r2SCAN+D3(BJ) predicts that SrLa2O2F4 (I4/mmm) has a directional harmonic mean hole mass ⟨1/mh*⟩⁻¹ of 4.718 m₀.
PBEsol predicts that barium gallium silicide (Ba2Ga3Si) (P6/mmm) has a volume of 27 Å^3/atom.
HSE06 gives Cs4H4S2TeSe (Cm) a calculated bandgap of 3.7 eV.
r2SCAN predicts that barium niobium tin oxide (Ba2NbSnO6) (Fm-3m) has a formation enthalpy of -2.7 eV per atom.
PBEsol gives lithium magnesium germanide (LiMg3Ge8) (R-3m) (remark: without LO-TO splitting) a top zone-centre optical mode of 339 cm^-1.
r2SCAN gives magnesium tin telluride (Mg3Sn2Te5) (C2/m) a me* of 0.25 m₀.
PBEsol gives magnesium zinc lead arsenide (MgZnPb2As4) (I-4) (uniaxially strained by +2.4% along [100]) (remark: without LO-TO splitting) a top zone-centre optical mode of 293 cm^-1.
LDA gives Al2PSb (R3m) (remark: doubtful: the result may owe much to the strain of another method's geometry) a calculated bandgap of 0.3 eV.
r2SCAN gives BeZnCd2S2Se2 (Pm) a total (electronic + ionic) dielectric constant of 9.
r2SCAN predicts that Pb3ZnSeTe3 (Cm) has a speed of sound (shear waves, polycrystal) of 1.312 km/s and a Debye temperature derived from elastic moduli of 135.2 K.
HSE06 gives AgPd intermetallic (P4/nmm) (superlattice with a 4 + 4 repeat) a mean density of states in a window of roughly ±0.4 eV centred on EF of 0.668 states/eV per atom.
PBEsol predicts that BaSrCaFeO5 (Imm2) (under an applied pressure of 2 GPa) (remark: doubtful) has a net magnetic moment μ of 0.3 μ_B/atom.